Calculated properties

GGA-PBEsol run on GeTiO3, Sb_Ge center in a sheet, 1 in every 6 substituted finished: lattice parameter a = 4.994 Å, distance between the outermost atomic planes = 4.178 Å, average distance from the impurity site to the 3 nearest atoms = 1.978 Å, per-atom area change ΔA/A0 = 0.229 %
PBE+D3(BJ) run on BiSbSTe2 (C2/m) finished: lattice parameter a = 19.59 Å, lattice parameter b = 4.193 Å, lattice parameter c = 7.277 Å, crystallographic density Dx = 6.921 g cm⁻³, mean nearest-neighbour distance = 2.952 Å, interaxial angle β in the conventional cell = 97.04 degrees
GGA-PBEsol run on mercury(II) selenide (R3m), with -1.2% equibiaxial strain applied parallel to (111) finished: lattice parameter a = 4.294 Å, lattice parameter c = 10.74 Å
GGA-PBEsol run on Al2NiNb (I-4m2), Ga_Al center (site 2 of 2), 1 in every 18 substituted finished: lattice parameter a = 3.780 Å, lattice parameter c = 8.061 Å, average distance from the impurity site to the 12 nearest atoms = 2.734 Å, change in average atomic volume = -0.073 %
rVV10 run on NbTaPdSe6 (Cm) finished: lattice parameter a = 12.67 Å, lattice parameter b = 3.427 Å, lattice parameter c = 10.65 Å
GGA-PBEsol run on MgPb2SeTe2 (P3m1) finished: lattice parameter a = 4.329 Å, lattice parameter c = 10.73 Å
LDA run on SC16 gallium monoarsenide finished: lattice parameter a = 6.890 Å
PBE+D3(BJ) run on CdGeCl6 (R3) finished: lattice parameter a = 6.365 Å, lattice parameter c = 17.30 Å, crystallographic density Dx = 3.264 g cm⁻³, mean nearest-neighbour distance = 2.368 Å, average interlayer distance d = 5.766 Å
GGA-PBEsol run on Au3Mg2 (P-3m1), Pb substituting for Mg, 16.7% Pb finished: lattice parameter a = 4.525 Å, lattice parameter c = 5.654 Å, average distance from the impurity site to the 11 nearest atoms = 3.088 Å, change in average atomic volume = 2.399 %
GGA-PBE run on cinnabar-type mercury(II) telluride finished: lattice parameter a = 4.739 Å, lattice parameter c = 10.42 Å
GGA-PBEsol run on Ge2Si (F222), under -1% of biaxial strain in the (110) plane ({100} on the underlying cubic axes) finished: lattice parameter a = 5.551 Å, lattice parameter b = 5.650 Å, lattice parameter c = 16.58 Å
PBE+D3(BJ) run on Mo3WS4Te4 (Pm), P_S center (site 3 of 4), 25% P doping finished: lattice parameter a = 6.053 Å, lattice parameter b = 3.309 Å, lattice parameter c = 12.17 Å, average distance from the impurity site to the 3 nearest atoms = 2.414 Å, change in average atomic volume = -1.954 %
LDA run on zinc silicon nitride (P3m1), In_Zn center, 1 in every 9 substituted finished: lattice parameter a = 3.046 Å, lattice parameter c = 5.192 Å, average distance from the impurity site to the 4 nearest atoms = 2.067 Å, change in average atomic volume = 2.079 %
r²SCAN run on Sc5Si3 (P6_3/mcm), Ti_Sc center (8-fold site), 10% Ti doping finished: lattice parameter a = 7.851 Å, lattice parameter c = 5.750 Å, average distance from the impurity site to the 8 nearest atoms = 2.778 Å, change in average atomic volume = -2.651 %
GGA-PBEsol run on Ta2AgLiO6 (R3), Ti_Ta center (site 1 of 2), 1 in every 8 substituted finished: lattice parameter a = 5.319 Å, lattice parameter c = 13.84 Å, average distance from the impurity site to the 6 nearest atoms = 1.985 Å, change in average atomic volume = -1.022 %
GGA-PBEsol run on NaK2Cl3 (P-3m1), Se_Cl center (next to 6 K), biaxial ε∥ = +1.5% in (0001) ({111} in cubic indices), 8.33% Se finished: lattice parameter a = 4.314 Å, average distance from the impurity site to the 6 nearest atoms = 3.204 Å, change in average atomic volume = 1.785 %
GGA-PBE run on Hf3S5Te, two-dimensional (2D) nanosheet finished: lattice parameter a = 6.401 Å, distance between the outermost atomic planes = 3.327 Å
r²SCAN run on Al2InBP4 (P3m1) finished: lattice parameter a = 3.769 Å, lattice parameter c = 12.69 Å
GGA-PBEsol run on Co2Hf3Ge3 (Cmcm) finished: lattice parameter a = 3.918 Å, lattice parameter b = 9.682 Å, lattice parameter c = 13.19 Å, crystallographic density Dx = 11.57 g cm⁻³, mean nearest-neighbour distance = 2.488 Å, min. internuclear distance = 2.304 Å
GGA-PBE run on ordered Ga0.5Al0.5P (P3m1) finished: lattice parameter a = 3.884 Å, lattice parameter c = 6.389 Å, crystallographic density Dx = 3.157 g cm⁻³, mean nearest-neighbour distance = 2.381 Å, min. internuclear distance = 2.378 Å
GGA-PBEsol run on SnPbSe2 (R-3m) finished: lattice parameter a = 4.253 Å, lattice parameter c = 20.86 Å, crystallographic density Dx = 7.379 g cm⁻³, mean nearest-neighbour distance = 2.992 Å, min. internuclear distance = 2.975 Å
GGA-PBE run on SnGe11 (P3m1), B_Ge center (site 10 of 11), 1 in every 44 substituted finished: lattice parameter a = 4.100 Å, lattice parameter c = 20.13 Å, average distance from the impurity site to the 4 nearest atoms = 2.206 Å, change in average atomic volume = -2.340 %
GGA-PBE run on In4BaSi3 (P4/mmm), As_Si center (8-fold site), 16.7% As doping finished: lattice parameter a = 4.743 Å, lattice parameter c = 9.521 Å, average distance from the impurity site to the 8 nearest atoms = 3.025 Å, change in average atomic volume = 1.665 %
r²SCAN run on NbTaN (P31m), O_N center (site 2 of 2), 1 in every 9 substituted finished: lattice parameter a = 5.293 Å, lattice parameter c = 4.976 Å, average distance from the impurity site to the 6 nearest atoms = 2.175 Å, change in average atomic volume = 0.121 %
GGA-PBE run on BiSbS3, two-dimensional (2D) nanosheet finished: lattice parameter a = 3.981 Å, lattice parameter b = 6.906 Å, distance between the outermost atomic planes = 6.604 Å
GGA-PBE run on GaSc2N3 (P-1), Hf_Sc center (site 3 of 3), 1 in every 8 substituted finished: lattice parameter a = 3.138 Å, lattice parameter b = 5.464 Å, lattice parameter c = 8.263 Å, average distance from the impurity site to the 6 nearest atoms = 2.212 Å, change in average atomic volume = 0.244 %
GGA-PBE run on Bi7AsSe4 (P3m1) finished: lattice parameter a = 4.183 Å, lattice parameter c = 24.39 Å
GGA-PBE run on FeNi, slab cut parallel to the (101) plane, around 10 Å thick, {111} surface in the parent cubic setting finished: lattice parameter a = 2.510 Å, lattice parameter b = 4.374 Å, mean nearest-neighbour distance = 2.483 Å, distance between the outermost atomic planes = 8.193 Å
GGA-PBE run on alpha-NaFeO2-type potassium bismuth disulfide, Sb_S center, 1 in every 14 substituted finished: lattice parameter a = 4.180 Å, lattice parameter c = 22.59 Å, average distance from the impurity site to the 6 nearest atoms = 3.195 Å, change in average atomic volume = 2.362 %
r²SCAN run on Ti3NbO8 (Cmmm), vanadium substituting for Ti (site 2 of 2), 1 in every 6 substituted finished: lattice parameter a = 6.569 Å, lattice parameter b = 6.619 Å, lattice parameter c = 5.970 Å, average distance from the impurity site to the 6 nearest atoms = 2.034 Å, change in average atomic volume = -0.051 %
PBE+D3(BJ) run on SnHfS2Se2 (Pm) finished: lattice parameter a = 5.985 Å, lattice parameter b = 3.667 Å, lattice parameter c = 6.542 Å
GGA-PBEsol run on Fe2LiNaAs2 (P4mm) finished: lattice parameter a = 3.803 Å, lattice parameter c = 6.686 Å